DFT results

According to ωB97M-V/SMD//B3LYP-D4, the first saddle point for oxidation of the Zn-Se bond of Zn(OH)(H2O)2-SeH, a cluster model of ZnSe, by H2O2 in water (3 further explicit waters, etchant at 1 mol/L, multistep oxidation; at this point: Zn-O forms) has a Wiberg bond index of the Zn–Se bond to the leaving group of 0.42, a q_IAO(central Zn) of 1.45 e and an IAO charge q(Se) of the leaving atom of -0.71 e.